Simulation summary

Calculations on an O atom (bonded to C and Ir; one of 3 alike) of intact adsorbed Ir(acac)3 on pristine iridium (111) substrate (coverage 0.63 per nm²) with r²SCAN ΔSCF on r²SCAN+rVV10 geometries (remark: its lab check passed, but had no case like this; a charge-transfer final state, so the main line may lie higher) yield a binding energy of the O 1s photoemission line (zero at the Fermi level, calibrated using one measured line) of 531.92 eV.
Calculations on the aqueous cleavage of the Si-Si bond of SiF3-SiF3 (a cluster model of silicon) by HF2⁻ (3 further explicit waters, etchant at 1 mol/L, associative path) with LC-ωPBE-D3(BJ)/SMD//B3LYP-D4 (remark: this method missed its lab check) yield a Gibbs free energy change from the separated reactants to the product complex at 25 °C of -175.6 kJ mol⁻¹.
With PBEsol ΔSCF on r²SCAN+rVV10 geometries, we obtain for an O atom (in CO2; bonded to C) of reacted CO2 (inserted into a surface Si-Si bond) on Si(100)-(2×1):F with F–Si–Si–F dimers (coverage 0.85 per nm²) (remark: not checked against measurements; other products may be lower; less sure, as electrons probably drifted into a level that the hole pulls down) an O 1s core-level shift (CLS) from the line of O bound to C in gas-phase CO2 of -4.19 eV.
Calculations on Pd_Ti in rutile titanium dioxide (net spin 2 μB at charge +2 and 1 μB at charge +1) with DD-r²SCAN (remark: the same atoms are lower as another defect; depends on the cell's size; from an extrapolated curve; such values missed their lab check) yield a structural relaxation energy of the q = +2 state from the atomic positions of the q = +1 state of 0.93 eV and a Huang–Rhys factor on the q = +2 potential energy surface, starting from the q = +1 structure of 29.
Calculations on Li diffusion by exchange with a vacancy in Ta (tantalum) (space group #229) (on Ta's site, paired with a vacancy of Ta) with PBEsol on r²SCAN geometries (remark: not checked against measurements) yield an E_m (3D) of 0.83 eV, a maximum saddle-point energy of the dopant-moving jumps, with the lowest dopant–vacancy pair as zero of 0.34 eV and an E_b(solute–vacancy), with E_b > 0 for attraction of 0.25 eV.
With HSE06 on r²SCAN geometries, we obtain for one excess Mn atom in hydrogenated a-SiN at 20 at.% H (charge 0, mean over cells) (remark: not checked against measurements; the glass is a bond-switching model; a lower path may be missing; the guest binds to a flaw of the glass in some cells) a migration barrier over 10 Å from the lowest-energy site of 2.59 eV.
Calculations on [Hf(OH)2(H2O)6]²⁺ + C6H5NO2 = [Hf(C6H4NO2)(OH)(H2O)5]²⁺ + 2 H2O (aqueous) (ligand, in any protonation state: picolinate) with PBE0-D3(BJ)/SMD//B3LYP-D4 with 12 explicit outer waters (remark: not checked against measurements, and ωB97M-V/SMD's mean absolute error on binding constants is 2.5 log units) yield a decadic logarithm of K_eq at 25 °C of 7.7.
Calculations on N-decorated O vacancy near the interface of amorphous Al2O3 on amorphous InGa3Zn2O8 (2.6 Å into the amorphous InGa3Zn2O8 from interface 1) with HISS (remark: one site in one model; includes a wider rearrangement of the stack; a lower structure may be missing; its depth differs with its charge; not checked against measurements) yield a nitrogen binding energy (positive when bound, relative to the free atom) for a charge-conserving reaction at q = +2 of 2.64 eV and a binding energy of N relative to a free N atom (positive if bound), Fermi level at the VBM of amorphous InGa3Zn2O8 of 2.64 eV.
With LAK on r²SCAN geometries, we obtain for a Zn atom (bonded to 4 O; 3.85 Å from the defect) at an O vacancy holding two H (charge 0; as two H on metals; the missing O was bonded to 1 In and 2 Ga; nearest metals Ga at 2.0 Å, Ga at 2.2 Å, In at 2.7 Å, In at 3.4 Å and In at 3.6 Å) in amorphous In-Ga-Zn oxide (In:Ga:Zn = 3:1:1) (remark: such values missed their lab check; a learned potential made the glass) a ⁶⁷Zn quadrupolar coupling constant C_Q of -12.9 MHz.
Calculations on an F atom (bonded to Xe) of intact adsorbed XeF2 on clean (-111)-oriented monoclinic HfO2 surface (coverage 0.76 per nm²) with HSE06 ΔSCF on r²SCAN+rVV10 geometries (remark: its lab check passed, but had no case like this; at best metastable, as a reacted form is lower; less sure, as electrons probably drifted into a level that the hole pulls down) yield an E_B(F 1s) (adsorbate-free surface E_vac = 0, calibrated to one experimental line) of 690.78 eV.
Calculations on Ge interstitial in a-Ta75Si25 (relaxed from the largest voids, mean over sites) with RPBE on r²SCAN geometries (remark: the same calculation in r2SCAN missed its lab check; a learned potential made the glass; single hops understate the barrier to diffusion) yield a minimum single-hop barrier of 0.73 eV and a dissolution energy at the saddle point of the lowest-barrier hop, relative to bulk Ge of 1.51 eV.
Calculations on Re diffusion by exchange with a vacancy in TiB2 (titanium diboride) (space group #191) (on Ti's site, paired with a vacancy of Ti) with RPBE on r²SCAN geometries (remark: not checked against measurements; activation energies built on it missed their lab check) yield an E_m in the (001) plane of 6.74 eV, an upper limit on the migration energy for diffusion in all three dimensions of 8.64 eV and a maximum saddle-point energy of the dopant-moving jumps, with the lowest dopant–vacancy pair as zero of 6.74 eV.
Calculations on a Zn atom (bonded to 4 O at 1.94 to 2.05 Å) (the higher in coupling of 2 such) in a-InZnO (In:Zn = 1:5) (defect-free, quenched sample 3) with HSE06 on r²SCAN geometries (remark: such values missed their lab check; a learned potential made the glass) yield a ⁶⁷Zn quadrupolar coupling constant C_Q of 17.1 MHz.
With HISS, we obtain for N on O's site next to interstitial H in wurtzite ZnO (space group P63mc) (net spin 1 μB at charge +3 and 0 μB at charge +2) (remark: one charge is never the lowest (negative U); the pair isn't bound at some charges; such values missed their lab check) a vertical transition energy for radiative electron capture, initial charge state +3 of 1.25 eV and a vertical absorption energy for exciting a valence band electron to the defect at charge +3 of 2.21 eV.
Calculations on Cl on O's site in amorphous In-Ga-Zn oxide (In:Ga:Zn = 1:3:2) (at an O site originally bonded to Ga at 1.82 Å, Zn at 1.99 Å, Zn at 2.00 Å, Zn at 2.02 Å) with HSE06 (relaxed in HSE06) (remark: a learned potential made the glass; not checked against measurements; one site in one model; one of its charges may have a lower form; includes a lasting rearrangement of the glass) yield a (+1/-1) charge transition level below the CBM of -0.25 eV.
Calculations on the reaction SiH3N(CH3)2* → N(CH3)2* + SiH3* on Ni-terminated δ-Ni2Si(100) (axes b < a < c) precovered with 3.8 N(CH3)2 per nm² (1.05 nm² cell) with optB88-vdW//rev-vdW-DF2 (remark: the same calculation in rev-vdW-DF2 missed its lab check on clean surfaces' barriers; the surface itself rearranges; the layer rearranges into a higher form than its reference, and a lower one may exist; the barrier may be too high, as the path starts above the reactants' lowest state) yield an E_TS − E_IS, with the adsorbed reactant as initial state of 2.05 eV.
Calculations on Al(C2H5)3 adsorbed on Al-terminated Al3Ta(110) precovered with 15.1 F per nm² (1.4 nm² cell) with RPBE//rev-vdW-DF2 (remark: the same calculation in rev-vdW-DF2 missed its lab check on clean surfaces; the surface itself rearranges; the layer has a lower arrangement that the search missed; the search may have missed a lower arrangement of the layer; may include a further rebuilding of the surface) yield a surface binding energy of the adsorbate, E_b (negative if bound) of -0.06 eV.
With ωB97X-D3(BJ), we obtain for the transition state of the gas-phase abstraction Cu(iPr-amd) + O → Cu(CH3CH(CH2)NC(CH3)NCH(CH3)CH3) + OH (triplet path; iPr-amd: N,N'-diisopropylacetamidinate) an imaginary frequency ν‡ (absolute value) of 1933 1/cm, an internuclear distance R(Cu–O) of the additional bond between the two reactant fragments of 1.80 Å, a Mayer bond index of the additional Cu–O bond joining the two reactants of 0.95, a net Hirshfeld charge on the first reactant moiety of 0.46 e and a summed atomic spin populations Σρ_spin of the reactant 1 fragment of 1.38.
With r²SCAN molecular dynamics, we obtain for the recoil ejection of Cl from the surface of (100) face of Si0.5Ge0.5, 2×1 reconstructed and covered with one hydrogen per dimer atom, after gaining 2.4 HCl units per square nanometer (kick along the outward normal to the Cl atom, which has 1 Cl-Si bond to the surface and is outermost, 1.22 nm² cell at 0 K, one trajectory after a recoil of 4.203 eV, the departing fragment being the kicked atoms with any ligands that hung on them, less any that have broken away) a local magnetic moment of the ejected fragment (atomic spheres) at 10.71 fs of 0.00 Bohr magnetons, a local magnetic moment of the ejected fragment (atomic spheres) at 23.46 fs of 0.00 Bohr magnetons, a local magnetic moment of the ejected fragment (atomic spheres) at 38.86 fs of 0.00 Bohr magnetons, a local magnetic moment of the ejected fragment (atomic spheres) at 69.66 fs of 0.00 Bohr magnetons, a local magnetic moment of the ejected fragment (atomic spheres) at 131.26 fs of 0.07 Bohr magnetons and a local magnetic moment of the ejected fragment (atomic spheres) at 243.46 fs of 0.10 Bohr magnetons.
With rev-vdW-DF2, we obtain for the van der Waals bilayer of monolayer H-MoTe2 on polar monolayer CuGaP2Se6 (√3×√3 on 1×1 cells, rotated by 30°, the polar layer strained to fit, the polar layer's dipole away from H-MoTe2, which lies on its side without the Cu) (remark: not checked against measurements; the polarity is only the starting one, as the polar layer doesn't keep both) a valence band offset (H-MoTe2's edge minus the polar layer's) of -0.058 eV, a valence band edge of H-MoTe2 relative to the vacuum below the polar layer of -5.059 eV, a conduction band offset (H-MoTe2's edge minus the polar layer's) of 0.463 eV and a conduction band edge of H-MoTe2 relative to the vacuum below the polar layer of -3.900 eV.
Calculations on B diffusion in bulk Mo with r2SCAN (remark: this method missed its lab check) yield a migration energy of the B interstitial of 1.28 eV.
With r²SCAN molecular dynamics, we obtain for the recoil ejection of F from the surface of TiN(111), with a full layer of F in the places of the next N (kick along the outward normal to the F atom, which has 3 F-Ti bonds to the surface and lies 0.02 Å below the highest atom, 0.93 nm² cell at 0 K) (remark: not checked against measurements; from the kinematics of one elastic head-on hit from behind, so not a sputtering threshold) a minimum He ion energy needed to transfer the threshold recoil energy of 12.0 eV, a minimum Ne ion energy needed to transfer the threshold recoil energy of 6.92 eV, a minimum Ar ion energy needed to transfer the threshold recoil energy of 7.92 eV, a minimum Kr ion energy needed to transfer the threshold recoil energy of 11.5 eV, a minimum Xe ion energy needed to transfer the threshold recoil energy of 15.7 eV and a threshold electron energy for knock-on ejection of 56.7 keV.
Calculations on an S atom (in F3S, which has no bond to the surface; bonded to 3 F) of reacted SF6 (split into F3S (with no bond to the surface), F (on In), F (on As) and F (on Ga)) on clean (110)-oriented In0.5Ga0.5As surface (coverage 0.69 per nm²) with r²SCAN on r²SCAN+rVV10 geometries (remark: the alloy is an ordered stand-in; other products may be lower; less sure, as electrons probably drifted into a level that the hole pulls down; a charge-transfer final state, so the main line may lie higher) yield an atoms-in-molecules (AIM) charge on S with the core vacancy present and its charge counted of 2.08 e and a change in adsorbate Bader electron population from the ground state to the core-hole state (overestimates electron transfer) of 0.67.
Calculations on a single Na adatom on Cu(110) with transition-state theory on PBEsol with r²SCAN+rVV10's prefactor (remark: the same calculation in r2SCAN+rVV10 missed its lab check on barriers) yield a site-to-site jump frequency per path along the second-easiest direction at 25 °C of 380000 s⁻¹, a site-to-site jump frequency per path along the second-easiest direction at 100 °C of 9e+06 s⁻¹, a site-to-site jump frequency per path along the second-easiest direction at 250 °C of 3.3e+08 s⁻¹ and a site-to-site jump frequency per path along the second-easiest direction at 400 °C of 2.5e+09 s⁻¹.
Calculations on an In dangling-bond defect (two In–P back bonds, one In–O) in the interfacial region of HfO2 on In-terminated InP(001) (1.0 Å into the InP from interface 2, the lower cation-terminated (001) face of InP against HfO2, Fermi level at the VBM of InP, against H2 molecules) with HISS (remark: one site in one model; not checked against measurements) yield an E_f from the H-passivated site, q = +1 of -1.90 eV.
With HSE06, we obtain for an As vacancy near the interface of Al2O3 on In0.5Ga0.5As(110) (9.1 Å into the In0.5Ga0.5As from interface 2, the lower (110) face of In0.5Ga0.5As against Al2O3, at a site bonded to 2 Ga + 2 In) (remark: one site in one model; one charge is only metastable; the defect moves or rebonds away from this site; this method missed its lab check) a (-2/-3) charge transition level above the VBM of amorphous Al2O3 of 4.39 eV and an E_CBM(a-Al2O3) − ε(-2/-3) of 1.04 eV.
With optB86b-vdW, we obtain for GaSe-prototype InTe (one layer) over a polar α-In2Se3-prototype Ga2Se3 monolayer (√3×√3 on 2×2 cells, rotated by 30°, the polar layer strained to fit, the polar layer's dipole towards GaSe-type InTe, which lies on its fourfold side) (remark: not checked against measurements) an electric potential of the vacuum above relative to the vacuum below of 1.123 V.
Calculations on P_N-B_Ga in hexagonal gallium nitride (charge 0, Cs symmetry, local vibrational mode: the 2nd highest of 7) with r2SCAN (remark: may lie within the host's longitudinal optical band) yield a fraction of the mode's kinetic energy localized on the defect's B atom of 0.32, a mode kinetic energy fraction on N at 1.65 Å from the defect's B of 0.18, a fractional contribution to the mode's kinetic energy from the larger contributor of 2 nitrogen atoms 1.64 Å from the defect's boron of 0.06, a kinetic energy distribution (KED) fraction for the more weakly contributing of 2 N atoms located 1.64 Å from the defect B of 0.06 and an inclination to the c axis of the motion of the boron atom in the defect of 88 degrees.
With HISS, we obtain for Va_Ga-S_O in beta-gallium oxide (space group #12) (on the Ga site with 4 O neighbours at a mean 1.84 Å and the O site with 3 Ga neighbours at a mean 1.91 Å, net spin 1 μB at charge -2 and 0 μB at charge -3) (remark: one charge is never the lowest (negative U); such barriers missed their lab check, and real ones can be far lower) a ΔE_b for electron capture, q = -2 (classical, from potential energy curves along the configuration coordinate) of 0.12 eV and a Marcus barrier for electron capture in charge state -2 of 0.12 eV.
With HSE06, we obtain for N on O's site near the interface of Al2O3 on GaN(0001) (1.1 Å into the amorphous Al2O3 from interface 1, the Ga face, (0001), of GaN against Al2O3, at a site bonded to 2 Al + 1 Ga) (remark: one site in one model; this method missed its lab check) a trap energy E_T − E_V for the 0/-1 transition, with respect to the GaN valence band of 1.63 eV, a (0/-1) charge transition level below the CBM of GaN of 1.58 eV, a (0/-1) charge transition level above the VBM of amorphous Al2O3 of 2.17 eV and an E_CBM(a-Al2O3) − ε(0/-1) of 3.27 eV.
Calculations on the ligand transfer F* + BCl3 → Cl* + BFCl2, which hands Cl to a top In atom (originally bonded to 3 O and 3 F) on fluorinated bixbyite In2O3(111), with 3.4 F per nm² (1.78 nm² cell) with r²SCAN+rVV10 (remark: not checked against measurements) yield a relative energy of the most stable bound configuration found, referenced to the separated reactants of -3.03 eV and a ΔE (most strongly bound state found → separated products) of 2.03 eV.
Calculations on Y_Zr-P_Si in ZrSiO4 (zirconium silicate) (space group #141) (in its lowest form at each charge) with HSEsol (remark: the supercell may bias an open shell's anisotropy; not checked against measurements) yield a biaxial strain coefficient of the formation energy ((001) plane, tensile strain positive) in charge state +1, Fermi energy at the valence-band maximum of -174 meV/%, a rate of change of the formation energy with uniaxial-stress tensile strain along [100], q = +1, Fermi energy at the valence band edge, lowest value over orientations of -88 meV/% and a maximum strain derivative of the defect formation energy over orientations, uniaxial tension along [100], charge state +1, Fermi level at the VBM of -77 meV/%.